Within PET-OMat-S (machine-learned potential), MgPbGeSnSe4 in #74 is found to have an arithmetic mean of the Voigt and Reuss shear moduli of 26.60 GPa, a modulus of elasticity (Hill average) of 67.94 GPa, a largest normal-mode wavenumber at the simulation cell's Brillouin-zone center of 188.5 cm^-1, a VRH Poisson's ratio of 0.277, a longitudinal sound velocity v_l (polycrystalline) of 3.808 km/s and a polycrystalline transverse sound velocity of 2.114 km/s. Ba2Ga2Al2Se7S in #8 was studied in DFT-r2SCAN, where its arithmetic mean of the Voigt and Reuss shear moduli equals 17.55 GPa, its modulus of elasticity (Hill average) equals 44.20 GPa, its alloy formation enthalpy from the P4/nbm parent compounds BaGaAlS4 and BaGaAlSe4 equals 2.366 meV/atom, its VRH Poisson's ratio equals 0.259, its longitudinal sound velocity v_l (polycrystalline) equals 3.533 km/s and its polycrystalline transverse sound velocity equals 2.015 km/s. MoNiAs in #189 was studied in PET-OMat-S (machine-learned potential), where its arithmetic mean of the Voigt and Reuss shear moduli equals 73.00 GPa, its modulus of elasticity (Hill average) equals 194.7 GPa, its second-order elastic constant C11 equals 288.8 GPa, its second-order elastic constant C12 equals 144.5 GPa, its second-order elastic constant C13 equals 153.2 GPa and its second-order elastic constant C33 equals 271.3 GPa. GaAl4AsSb4 in #160 was studied in PET-OMat-S (machine-learned potential), where its arithmetic mean of the Voigt and Reuss shear moduli equals 28.37 GPa, its modulus of elasticity (Hill average) equals 71.44 GPa, its second-order elastic constant C11 equals 91.40 GPa, its second-order elastic constant C12 equals 30.85 GPa, its second-order elastic constant C13 equals 24.90 GPa and its second-order elastic constant C33 equals 101.0 GPa. Within DFT-PBEsol, chalcopyrite MgSnAs2 in I-42d is found to have an arithmetic mean of the Voigt and Reuss shear moduli of 21.47 GPa, a modulus of elasticity (Hill average) of 56.52 GPa, a second-order elastic constant C11 of 69.67 GPa, a second-order elastic constant C12 of 41.59 GPa, a second-order elastic constant C13 of 42.59 GPa and a second-order elastic constant C33 of 68.04 GPa. HfTi2Se in #63 was studied in MACE-MPA-0 (machine-learned potential), where its arithmetic mean of the Voigt and Reuss shear moduli equals 55.20 GPa, its modulus of elasticity (Hill average) equals 147.4 GPa, its VRH Poisson's ratio equals 0.335, its longitudinal sound velocity v_l (polycrystalline) equals 5.183 km/s, its polycrystalline transverse sound velocity equals 2.580 km/s and its θ_D from elastic constants equals 330.9 K. Within DFT-r2SCAN, NaLiMgCoF6 in #146 is found to have an arithmetic mean of the Voigt and Reuss shear moduli of 37.27 GPa, a modulus of elasticity (Hill average) of 96.83 GPa, a second-order elastic constant C11 of 128.8 GPa, a second-order elastic constant C12 of 55.83 GPa, a second-order elastic constant C13 of 57.52 GPa and a second-order elastic constant C33 of 123.6 GPa. Sr6Te4SSe in #12 was studied in MACE-MPA-0 (machine-learned potential), where its arithmetic mean of the Voigt and Reuss shear moduli equals 22.24 GPa, its modulus of elasticity (Hill average) equals 55.02 GPa, its largest normal-mode wavenumber at the simulation cell's Brillouin-zone center equals 164.3 cm^-1, its alloy formation enthalpy from the C2/m parent compounds Sr6S5Se and Sr6Te5Se equals 19.43 meV/atom, its VRH Poisson's ratio equals 0.237 and its longitudinal sound velocity v_l (polycrystalline) equals 3.779 km/s. CsIF in #139 was studied in SevenNet-l3i5+D3(BJ) (machine-learned potential), where its arithmetic mean of the Voigt and Reuss shear moduli equals 5.82 GPa, its modulus of elasticity (Hill average) equals 15.64 GPa, its second-order elastic constant C11 equals 21.32 GPa, its second-order elastic constant C12 equals 11.49 GPa, its second-order elastic constant C13 equals 12.86 GPa and its second-order elastic constant C33 equals 39.12 GPa. Co4NiAl5 in #123 was studied in MACE-MPA-0 (machine-learned potential), where its arithmetic mean of the Voigt and Reuss shear moduli equals 105.0 GPa, its modulus of elasticity (Hill average) equals 264.8 GPa, its second-order elastic constant C11 equals 285.5 GPa, its second-order elastic constant C12 equals 135.9 GPa, its second-order elastic constant C13 equals 135.2 GPa and its second-order elastic constant C33 equals 279.0 GPa. Pb4SeS3 in #65 was studied in SevenNet-0 (machine-learned potential), where its arithmetic mean of the Voigt and Reuss shear moduli equals 21.99 GPa, its modulus of elasticity (Hill average) equals 57.22 GPa, its VRH Poisson's ratio equals 0.301, its longitudinal sound velocity v_l (polycrystalline) equals 3.212 km/s, its polycrystalline transverse sound velocity equals 1.714 km/s and its θ_D from elastic constants equals 188.1 K. Within PET-OMAD-S (machine-learned potential), HfZr4N in #2 is found to have an arithmetic mean of the Voigt and Reuss shear moduli of 51.80 GPa, a modulus of elasticity (Hill average) of 134.7 GPa, a VRH Poisson's ratio of 0.300, a longitudinal sound velocity v_l (polycrystalline) of 4.742 km/s, a polycrystalline transverse sound velocity of 2.536 km/s and a θ_D from elastic constants of 315.2 K. Within MACE-MPA-0 (machine-learned potential), Ta3V3CrGa in #146 is found to have an arithmetic mean of the Voigt and Reuss shear moduli of 60.65 GPa, a modulus of elasticity (Hill average) of 160.5 GPa, a largest normal-mode wavenumber at the simulation cell's Brillouin-zone center of 162.7 cm^-1, an alloy formation enthalpy from the Pm-3 parent compounds V6CrGa and Ta6CrGa of 4.412 meV/atom, a VRH Poisson's ratio of 0.323 and a longitudinal sound velocity v_l (polycrystalline) of 4.551 km/s. La4Co2PdAuC2 in #139 was studied in PET-OMat-S (machine-learned potential), where its arithmetic mean of the Voigt and Reuss shear moduli equals 33.21 GPa, its modulus of elasticity (Hill average) equals 88.85 GPa, its largest normal-mode wavenumber at the simulation cell's Brillouin-zone center equals 754.9 cm^-1, its VRH Poisson's ratio equals 0.338, its longitudinal sound velocity v_l (polycrystalline) equals 4.115 km/s and its polycrystalline transverse sound velocity equals 2.037 km/s. MgHgZn2TeSe3 in #1 was studied in DFT-PBEsol, where its arithmetic mean of the Voigt and Reuss shear moduli equals 19.36 GPa, its modulus of elasticity (Hill average) equals 51.73 GPa, its largest normal-mode wavenumber at the simulation cell's Brillouin-zone center equals 276.9 cm^-1, its alloy formation enthalpy from the I-4 parent compounds MgHgZn2Te4 and MgHgZn2Se4 equals 8.846 meV/atom, its VRH Poisson's ratio equals 0.336 and its longitudinal sound velocity v_l (polycrystalline) equals 3.704 km/s. Within PET-OMat-S (machine-learned potential), Mn4Fe4Co in #139 is found to have an arithmetic mean of the Voigt and Reuss shear moduli of 81.68 GPa, a modulus of elasticity (Hill average) of 211.3 GPa, a second-order elastic constant C11 of 232.2 GPa, a second-order elastic constant C12 of 137.3 GPa, a second-order elastic constant C13 of 140.3 GPa and a second-order elastic constant C33 of 234.6 GPa.